DFT results

Compound, Symmetry, Case, Functional, Remark, Result
YNi4ZnSn2, R-3m, "(11-20) surface, 4.2 Å film", SevenNet-0 (machine-learned potential), -, γ_surf 1.03 J m⁻²
monoclinic GaInScN3, "Cc, monoclinic", "Ti incorporated on the Sc sublattice (Ti_Sc), sublattice concentration 1/6", DFT (PBEsol), -, substitution energy E_sub 1.16 eV
monoclinic Ti5ZrC6(010) surface, "C2/m, monoclinic", 9.3 Å thin film, HISS, doubtful: it includes the strain energy of another functional's geometry, γ_surf 4.16 J m⁻²
monoclinic ordered GeS1.5Se0.5, "Cm, monoclinic", -, PET-OMat-S+D3(BJ) (machine-learned potential), -, G_H 8.64 GPa; modulus of elasticity (Hill average) 21.92 GPa; ν_VRH 0.268
cubic Sn2Sc6N, "Fm-3m, cubic", -, HSE06 hybrid DFT, -, density of electronic states g(E) within roughly 0.4 eV on either side of the Fermi level 0.808 states/eV per atom
tetragonal AlMoTaTi, "P4mm, tetragonal", "Hf incorporated on the Ta sublattice (Hf_Ta), sublattice concentration 1/8", HSE06 hybrid DFT, -, density of electronic states g(E) within roughly 0.4 eV on either side of the Fermi level 0.398 states/eV per atom
cubic double perovskite BiLuBa2O6, -, -, DD-r²SCANH, -, calculated largest spacing between adjacent energy levels near the Fermi level 4.223 eV; calculated HOMO-LUMO gap 4.223 eV
PdIrHf2, -, "(001) film, film thickness ~9 Å, plane indexed on the ordered lattice, Rh replacing the outermost Ir atoms", HSE06 hybrid DFT, -, electron work function 4.07 eV